Relaxed structures from a DFT study of Sn on Au's site at the 1/2⟨110⟩ 60° dislocation in Au (Fm-3m)

They can include metastable forms and reference structures, such as a clean host or a free molecule. Learned potentials proposed many of the starting structures, and made any amorphous part.

The defect in the dipole's cell (Au629Sn), relaxed in PBEsol with the first 423 atoms held:
630
Lattice="43.9403 0 -0.7218 1.2405 28.2963 0.7132 0 0 8.6613" pbc="T T T"
Au 20.598 1.246 -0.286
Au 22.343 3.484 -0.265
Au 42.462 10.467 -0.264
Au 44.093 12.923 -0.321
Au 29.203 5.614 -0.243
Au 34.266 5.583 -0.192
Au 24.117 5.735 -0.234
Au 30.933 7.942 -0.177
Au 25.957 8.037 -0.189
Au 40.888 8.031 -0.162
Au 37.557 10.347 -0.157
Au 39.202 12.779 -0.186
Au 41.219 1.049 -0.068
Au 39.33 5.637 -0.109
Au 35.922 7.942 -0.146
Au 32.637 10.303 -0.128
Au 27.719 10.375 -0.126
Au 42.842 3.41 -0.025
Au 24.541 12.894 -0.036
Au 21.354 15.452 0.074
Au 19.93 20.302 0.224
Au 3.418 10.666 0.269
Au 1.867 8.208 0.388
Au 1.799 15.387 0.369
Au 20.11 27.293 0.397
Au 0.494 5.775 0.713
Au 44.384 24.811 0.692
Au 2.457 1.239 0.805
Au 4.097 3.591 0.917
Au 7.662 1.351 1.085
Au 18.012 1.334 1.193
Au 12.848 1.4 1.218
Au 19.751 3.582 1.217
Au 31.735 5.588 1.218
Au 26.666 5.664 1.198
Au 21.545 5.822 1.233
Au 5.761 5.899 1.224
Au 43.357 8.107 1.224
Au 40.011 10.398 1.245
Au 41.647 12.837 1.196
Au 43.294 15.285 1.17
Au 9.334 3.659 1.262
Au 14.542 3.7 1.284
Au 36.798 5.597 1.295
Au 16.305 5.97 1.303
Au 33.429 7.931 1.283
Au 28.44 7.978 1.257
Au 38.409 7.977 1.301
Au 23.492 8.119 1.263
Au 18.646 8.322 1.307
Au 30.175 10.324 1.317
Au 35.1 10.313 1.308
Au 25.274 10.454 1.323
Au 43.805 1.14 1.448
Au 40.27 3.332 1.357
Au 41.872 5.698 1.374
Au 11.007 5.981 1.366
Au 9.122 8.33 1.445
Au 13.89 8.419 1.369
Au 20.42 10.669 1.357
Au 15.572 10.831 1.417
Au 22.11 13.006 1.426
Au 10.721 10.801 1.496
Au 12.356 13.234 1.533
Au 17.24 13.196 1.471
Au 18.917 15.545 1.533
Au 4.005 22.616 1.545
Au 2.067 27.171 1.468
Au 5.866 10.718 1.619
Au 7.485 13.149 1.627
Au 9.132 15.587 1.625
Au 14.023 15.634 1.564
Au 20.619 17.889 1.6
Au 10.79 18.008 1.618
Au 15.715 18.008 1.606
Au 7.477 20.34 1.625
Au 12.456 20.394 1.639
Au 9.081 22.722 1.625
Au 5.604 24.982 1.56
Au 7.237 27.334 1.633
Au 4.296 8.295 1.67
Au 4.246 15.476 1.737
Au 5.88 17.917 1.686
Au 2.531 20.204 1.712
Au 17.445 20.357 1.665
Au 14.144 22.739 1.703
Au 19.211 22.674 1.725
Au 10.732 25.063 1.705
Au 0.971 10.565 1.813
Au 2.598 13.026 1.765
Au 0.98 17.745 1.847
Au 20.953 24.951 1.775
Au 15.841 25.058 1.786
Au 12.407 27.382 1.825
Au 17.54 27.356 1.858
Au 43.414 27.073 2.108
Au 1.488 3.501 2.22
Au 3.093 5.848 2.314
Au 5.052 1.319 2.366
Au 20.598 1.246 2.601
Au 10.262 1.38 2.627
Au 22.343 3.484 2.622
Au 6.723 3.623 2.591
Au 29.203 5.614 2.644
Au 42.462 10.467 2.623
Au 44.093 12.923 2.566
Au 44.024 20.101 2.555
Au 15.429 1.388 2.66
Au 11.938 3.695 2.737
Au 17.148 3.66 2.698
Au 34.266 5.583 2.695
Au 24.117 5.735 2.653
Au 18.942 5.908 2.709
Au 30.933 7.942 2.711
Au 35.922 7.942 2.741
Au 25.957 8.037 2.698
Au 40.888 8.031 2.725
Au 21.054 8.219 2.725
Au 37.557 10.347 2.73
Au 39.202 12.779 2.701
Au 41.219 1.049 2.819
Au 39.33 5.637 2.779
Au 8.383 5.939 2.796
Au 13.651 5.997 2.784
Au 11.514 8.386 2.846
Au 16.263 8.397 2.781
Au 32.637 10.303 2.759
Au 27.719 10.375 2.761
Au 22.843 10.556 2.78
Au 17.998 10.77 2.828
Au 42.842 3.41 2.863
Au 13.146 10.839 2.897
Au 24.541 12.894 2.851
Au 19.678 13.114 2.891
Au 14.798 13.238 2.943
Au 1.439 22.538 2.922
Au 3.031 24.902 2.941
Au 6.713 8.3 2.967
Au 8.297 10.752 2.992
Au 9.92 13.196 3.019
Au 21.354 15.452 2.961
Au 11.576 15.624 3.033
Au 16.472 15.608 2.99
Au 18.173 17.963 3.049
Au 6.548 22.679 3.028
Au 4.653 27.264 2.984
Au 5.044 13.1 3.134
Au 6.69 15.538 3.118
Au 8.333 17.971 3.086
Au 13.252 18.023 3.052
Au 4.998 20.283 3.091
Au 19.93 20.302 3.111
Au 9.963 20.378 3.069
Au 14.952 20.387 3.098
Au 11.613 22.74 3.112
Au 8.168 25.039 3.072
Au 3.418 10.666 3.156
Au 3.428 17.845 3.199
Au 16.676 22.719 3.165
Au 18.393 25.019 3.232
Au 13.289 25.069 3.204
Au 9.827 27.364 3.191
Au 1.867 8.208 3.275
Au 1.799 15.387 3.256
Au 20.11 27.293 3.284
Au 14.975 27.384 3.3
Au 0.494 5.775 3.6
Au 44.384 24.811 3.579
Au 2.457 1.239 3.692
Au 4.097 3.591 3.804
Au 7.662 1.351 3.972
Au 18.012 1.334 4.08
Au 12.848 1.4 4.105
Au 19.751 3.582 4.104
Au 9.334 3.659 4.149
Au 31.735 5.588 4.105
Au 26.666 5.664 4.085
Au 21.545 5.822 4.12
Au 5.761 5.899 4.111
Au 28.44 7.978 4.144
Au 43.357 8.107 4.111
Au 40.011 10.398 4.132
Au 41.647 12.837 4.083
Au 43.294 15.285 4.057
Au 40.27 3.332 4.244
Au 14.542 3.7 4.171
Au 36.798 5.597 4.182
Au 16.305 5.97 4.191
Au 33.429 7.931 4.17
Au 38.409 7.977 4.188
Au 23.492 8.119 4.15
Au 18.646 8.322 4.194
Au 30.175 10.324 4.204
Au 35.1 10.313 4.195
Au 25.274 10.454 4.21
Au 20.42 10.669 4.245
Au 43.805 1.14 4.335
Au 41.872 5.698 4.261
Au 11.007 5.981 4.253
Au 9.122 8.33 4.332
Au 13.89 8.419 4.257
Au 15.572 10.831 4.304
Au 22.11 13.006 4.313
Au 10.721 10.801 4.383
Au 12.356 13.234 4.42
Au 17.24 13.196 4.358
Au 18.917 15.545 4.42
Au 4.005 22.616 4.433
Au 5.604 24.982 4.447
Au 2.067 27.171 4.355
Au 5.866 10.718 4.506
Au 7.485 13.149 4.514
Au 9.132 15.587 4.512
Au 14.023 15.634 4.451
Au 20.619 17.889 4.487
Au 10.79 18.008 4.505
Au 15.715 18.008 4.493
Au 7.477 20.34 4.512
Au 12.456 20.394 4.526
Au 9.081 22.722 4.512
Au 7.237 27.334 4.52
Au 4.296 8.295 4.557
Au 4.246 15.476 4.624
Au 5.88 17.917 4.573
Au 2.531 20.204 4.599
Au 17.445 20.357 4.552
Au 14.144 22.739 4.59
Au 19.211 22.674 4.612
Au 10.732 25.063 4.592
Au 0.971 10.565 4.7
Au 2.598 13.026 4.652
Au 0.98 17.745 4.734
Au 20.953 24.951 4.662
Au 15.841 25.058 4.673
Au 12.407 27.382 4.712
Au 17.54 27.356 4.746
Au 43.414 27.073 4.996
Au 1.488 3.501 5.107
Au 3.093 5.848 5.201
Au 5.052 1.319 5.253
Au 44.024 20.101 5.442
Au 20.598 1.246 5.488
Au 10.262 1.38 5.514
Au 15.429 1.388 5.547
Au 22.343 3.484 5.51
Au 6.723 3.623 5.478
Au 29.203 5.614 5.531
Au 24.117 5.735 5.54
Au 42.462 10.467 5.51
Au 44.093 12.923 5.453
Au 11.938 3.695 5.624
Au 17.148 3.66 5.586
Au 34.266 5.583 5.582
Au 18.942 5.908 5.596
Au 30.933 7.942 5.598
Au 35.922 7.942 5.628
Au 25.957 8.037 5.586
Au 40.888 8.031 5.612
Au 21.054 8.219 5.612
Au 32.637 10.303 5.647
Au 37.557 10.347 5.617
Au 27.719 10.375 5.648
Au 39.202 12.779 5.588
Au 41.219 1.049 5.706
Au 39.33 5.637 5.666
Au 8.383 5.94 5.683
Au 13.651 5.997 5.671
Au 11.514 8.386 5.733
Au 16.263 8.397 5.668
Au 22.843 10.556 5.667
Au 17.998 10.77 5.715
Au 24.541 12.894 5.738
Au 42.842 3.41 5.75
Au 13.145 10.839 5.784
Au 19.678 13.114 5.778
Au 14.798 13.238 5.83
Au 21.354 15.452 5.848
Au 1.439 22.538 5.809
Au 3.031 24.902 5.828
Au 6.713 8.3 5.855
Au 8.297 10.752 5.879
Au 9.92 13.196 5.906
Au 11.576 15.624 5.92
Au 16.472 15.608 5.877
Au 13.252 18.023 5.939
Au 18.173 17.963 5.936
Au 6.548 22.679 5.916
Au 4.653 27.264 5.871
Au 3.418 10.666 6.043
Au 5.044 13.1 6.021
Au 6.69 15.538 6.005
Au 8.333 17.971 5.973
Au 4.998 20.283 5.978
Au 19.93 20.302 5.998
Au 9.963 20.378 5.956
Au 14.952 20.387 5.985
Au 11.613 22.74 5.999
Au 8.168 25.039 5.959
Au 1.799 15.387 6.143
Au 3.428 17.845 6.086
Au 16.676 22.719 6.052
Au 18.393 25.019 6.119
Au 13.289 25.069 6.091
Au 9.827 27.364 6.078
Au 1.867 8.208 6.162
Au 20.11 27.293 6.171
Au 14.975 27.384 6.187
Au 0.494 5.775 6.487
Au 44.384 24.811 6.466
Au 2.457 1.239 6.579
Au 4.097 3.591 6.692
Au 7.662 1.351 6.859
Au 43.294 15.285 6.944
Au 18.012 1.334 6.968
Au 12.848 1.4 6.992
Au 19.751 3.582 6.991
Au 9.334 3.659 7.037
Au 31.735 5.588 6.992
Au 26.666 5.664 6.973
Au 21.545 5.822 7.007
Au 5.761 5.899 6.998
Au 28.44 7.978 7.031
Au 23.492 8.119 7.038
Au 43.357 8.107 6.999
Au 40.011 10.398 7.019
Au 41.647 12.837 6.971
Au 40.27 3.332 7.131
Au 14.542 3.7 7.058
Au 36.798 5.597 7.069
Au 41.872 5.698 7.149
Au 11.007 5.981 7.14
Au 16.305 5.97 7.078
Au 33.429 7.931 7.057
Au 38.409 7.977 7.075
Au 18.646 8.322 7.081
Au 13.89 8.419 7.144
Au 30.175 10.324 7.091
Au 35.1 10.313 7.083
Au 25.274 10.454 7.098
Au 20.42 10.669 7.131
Au 43.805 1.14 7.223
Au 9.122 8.33 7.219
Au 15.572 10.831 7.191
Au 22.11 13.006 7.2
Au 17.24 13.196 7.245
Au 2.067 27.171 7.242
Au 10.721 10.801 7.27
Au 12.356 13.234 7.307
Au 18.917 15.545 7.307
Au 14.023 15.634 7.338
Au 4.005 22.616 7.32
Au 5.604 24.982 7.334
Au 4.296 8.295 7.444
Au 5.866 10.718 7.393
Au 7.485 13.149 7.402
Au 9.132 15.587 7.399
Au 20.619 17.889 7.374
Au 10.79 18.008 7.392
Au 15.715 18.008 7.38
Au 7.477 20.34 7.399
Au 12.456 20.394 7.413
Au 17.445 20.357 7.439
Au 9.081 22.722 7.399
Au 7.237 27.334 7.407
Au 2.598 13.026 7.539
Au 4.246 15.476 7.511
Au 5.88 17.917 7.461
Au 2.531 20.204 7.486
Au 14.144 22.739 7.477
Au 19.211 22.674 7.499
Au 20.953 24.951 7.549
Au 10.732 25.063 7.479
Au 0.971 10.565 7.586
Au 0.98 17.745 7.621
Au 15.841 25.058 7.56
Au 12.407 27.382 7.599
Au 17.54 27.356 7.633
Au 43.414 27.073 7.883
Au 1.488 3.502 7.994
Au 5.052 1.319 8.14
Au 3.093 5.848 8.088
Au 44.024 20.101 8.33
Au 10.262 1.38 8.401
Au 15.429 1.388 8.434
Au 6.723 3.623 8.365
Au 11.938 3.695 8.511
Au 17.148 3.66 8.472
Au 18.942 5.908 8.483
Au 21.054 8.219 8.499
Au 8.383 5.939 8.569
Au 13.651 5.997 8.558
Au 11.514 8.386 8.62
Au 16.263 8.397 8.555
Au 22.843 10.556 8.554
Au 17.998 10.77 8.602
Au 6.713 8.3 8.741
Au 13.146 10.839 8.671
Au 19.678 13.114 8.665
Au 14.798 13.238 8.717
Au 1.439 22.538 8.695
Au 3.031 24.902 8.715
Au 8.297 10.752 8.766
Au 9.92 13.196 8.793
Au 11.576 15.624 8.807
Au 16.472 15.608 8.764
Au 13.252 18.023 8.826
Au 18.173 17.963 8.823
Au 9.963 20.378 8.843
Au 6.548 22.679 8.802
Au 8.168 25.039 8.846
Au 4.653 27.264 8.757
Au 5.044 13.1 8.908
Au 6.69 15.538 8.892
Au 8.333 17.971 8.86
Au 4.998 20.283 8.865
Au 14.952 20.387 8.872
Au 11.613 22.74 8.886
Au 16.676 22.719 8.939
Au 3.428 17.845 8.973
Au 18.393 25.019 9.006
Au 13.289 25.069 8.977
Au 9.827 27.364 8.965
Au 14.975 27.384 9.074
Au 30.9 0.939 -0.369
Au 25.762 1.055 -0.354
Au 36.047 0.965 -0.268
Au 27.486 3.319 -0.306
Au 32.587 3.254 -0.279
Au 37.705 3.285 -0.154
Au 40.849 15.212 -0.202
Au 42.474 17.644 -0.222
Au 29.42 12.725 -0.065
Au 34.318 12.695 -0.106
Au 35.975 15.119 -0.092
Au 37.598 17.563 -0.066
Au 31.095 15.085 -0.017
Au 26.215 15.226 0.034
Au 32.754 17.468 0.028
Au 39.19 20.008 -0.044
Au 27.894 17.563 0.097
Au 23.052 17.787 0.143
Au 29.616 19.92 0.147
Au 34.4 19.91 0.073
Au 37.547 22.383 0.131
Au 24.832 20.123 0.202
Sn 32.279 22.327 0.15
Au 26.879 22.434 0.224
Au 33.984 24.628 0.188
Au 28.691 24.683 0.239
Au 21.752 22.605 0.272
Au 39.174 24.707 0.34
Au 23.519 24.866 0.307
Au 30.438 26.944 0.272
Au 35.624 26.951 0.302
Au 25.267 27.106 0.331
Au 40.824 27.01 0.549
Au 42.778 22.469 0.577
Au 33.462 0.934 1.102
Au 28.335 0.982 1.071
Au 23.182 1.148 1.121
Au 30.039 3.272 1.142
Au 35.14 3.258 1.216
Au 24.921 3.393 1.152
Au 38.634 0.992 1.286
Au 36.761 12.731 1.304
Au 38.409 15.166 1.302
Au 40.029 17.594 1.31
Au 41.601 20.018 1.264
Au 31.869 12.689 1.361
Au 26.977 12.794 1.393
Au 33.538 15.08 1.394
Au 35.179 17.509 1.432
Au 28.653 15.138 1.455
Au 23.785 15.341 1.499
Au 30.322 17.491 1.509
Au 36.784 19.986 1.478
Au 25.476 17.676 1.567
Au 31.999 19.88 1.56
Au 27.242 20.023 1.624
Au 34.961 22.341 1.563
Au 29.478 22.363 1.642
Au 22.393 20.22 1.661
Au 40.135 22.418 1.705
Au 24.307 22.521 1.696
Au 31.289 24.632 1.661
Au 36.575 24.676 1.674
Au 26.1 24.771 1.718
Au 33.02 26.908 1.709
Au 27.852 27.015 1.74
Au 38.218 26.98 1.846
Au 22.685 27.205 1.81
Au 41.778 24.733 1.987
Au 30.899 0.937 2.516
Au 25.762 1.056 2.533
Au 36.038 0.955 2.62
Au 27.485 3.321 2.581
Au 32.587 3.253 2.608
Au 37.703 3.281 2.734
Au 40.849 15.212 2.685
Au 42.474 17.645 2.665
Au 29.42 12.726 2.822
Au 34.318 12.694 2.781
Au 35.976 15.119 2.797
Au 37.6 17.564 2.821
Au 39.187 20.012 2.845
Au 31.096 15.087 2.871
Au 26.216 15.229 2.921
Au 32.755 17.471 2.917
Au 27.898 17.57 2.984
Au 23.052 17.788 3.031
Au 29.628 19.937 3.037
Au 34.382 19.938 2.958
Au 32.186 22.325 3.045
Au 37.535 22.382 3.026
Au 24.832 20.125 3.089
Au 26.88 22.436 3.118
Au 33.929 24.611 3.075
Au 28.689 24.688 3.131
Au 21.75 22.605 3.158
Au 39.163 24.703 3.229
Au 23.519 24.866 3.194
Au 35.602 26.932 3.191
Au 30.43 26.955 3.166
Au 25.266 27.107 3.218
Au 40.818 27.007 3.437
Au 42.78 22.469 3.463
Au 33.46 0.933 3.988
Au 28.331 0.989 3.96
Au 23.182 1.148 4.008
Au 30.04 3.271 4.029
Au 24.921 3.393 4.039
Au 35.139 3.258 4.102
Au 38.629 0.988 4.172
Au 31.869 12.691 4.249
Au 36.761 12.73 4.191
Au 38.41 15.167 4.19
Au 40.03 17.594 4.197
Au 41.601 20.018 4.15
Au 26.977 12.795 4.279
Au 28.653 15.141 4.342
Au 33.541 15.078 4.28
Au 35.178 17.522 4.316
Au 23.785 15.34 4.386
Au 30.323 17.497 4.395
Au 32.007 19.889 4.443
Au 36.774 19.991 4.364
Au 34.886 22.338 4.438
Au 25.477 17.675 4.453
Au 27.244 20.022 4.509
Au 22.393 20.22 4.548
Au 29.518 22.368 4.522
Au 31.303 24.63 4.537
Au 40.141 22.418 4.589
Au 24.299 22.522 4.584
Au 36.544 24.657 4.558
Au 26.098 24.772 4.605
Au 33.016 26.912 4.599
Au 27.848 27.018 4.628
Au 38.203 26.969 4.732
Au 22.684 27.205 4.698
Au 41.78 24.734 4.873
Au 30.898 0.936 5.406
Au 25.762 1.055 5.422
Au 36.036 0.954 5.506
Au 27.485 3.321 5.47
Au 32.586 3.253 5.494
Au 37.702 3.281 5.62
Au 40.849 15.212 5.573
Au 42.474 17.645 5.552
Au 29.42 12.725 5.709
Au 34.318 12.694 5.669
Au 35.976 15.12 5.681
Au 37.6 17.565 5.707
Au 39.187 20.011 5.729
Au 31.095 15.087 5.757
Au 26.217 15.229 5.808
Au 32.755 17.469 5.797
Au 27.897 17.571 5.87
Au 23.052 17.787 5.918
Au 29.629 19.938 5.921
Au 34.384 19.938 5.852
Au 32.202 22.323 5.903
Au 37.54 22.381 5.898
Au 24.832 20.125 5.975
Au 26.878 22.435 5.992
Au 21.75 22.605 6.047
Au 33.933 24.611 5.962
Au 28.69 24.687 6.009
Au 30.431 26.949 6.045
Au 39.17 24.703 6.112
Au 23.518 24.866 6.082
Au 35.599 26.931 6.077
Au 25.266 27.107 6.106
Au 40.821 27.008 6.322
Au 42.778 22.469 6.351
Au 28.335 0.98 6.847
Au 33.458 0.935 6.875
Au 23.182 1.148 6.895
Au 30.038 3.272 6.916
Au 24.921 3.393 6.926
Au 35.138 3.258 6.989
Au 41.601 20.017 7.037
Au 38.635 0.992 7.058
Au 31.869 12.69 7.135
Au 36.761 12.731 7.078
Au 38.409 15.167 7.076
Au 40.029 17.594 7.084
Au 26.976 12.794 7.166
Au 28.652 15.138 7.228
Au 33.538 15.081 7.167
Au 35.178 17.511 7.199
Au 36.785 19.986 7.249
Au 23.785 15.34 7.272
Au 30.322 17.493 7.282
Au 25.476 17.676 7.34
Au 32.004 19.876 7.322
Au 34.959 22.34 7.314
Au 27.241 20.023 7.394
Au 22.393 20.221 7.435
Au 29.479 22.363 7.402
Au 31.295 24.618 7.417
Au 36.578 24.673 7.441
Au 40.139 22.418 7.477
Au 24.306 22.521 7.471
Au 26.1 24.77 7.491
Au 33.017 26.907 7.487
Au 27.851 27.014 7.516
Au 38.22 26.98 7.617
Au 22.685 27.205 7.585
Au 41.781 24.734 7.76
